Computed values

HSE06@PBE gives the (11-20) facet of InGaP2 (#156) (thickness t = 4.0 Å) an E_vac − E_CBM of 3.51 eV. DFT (PBEsol) gives N substituting for C in 3C-SiC (F-43m) (1 in 16) an a of 4.347 angstrom, a mean dopant–neighbour distance over the 4 closest atoms of 1.906 angstrom and a change in cell volume per atom of -0.856 %.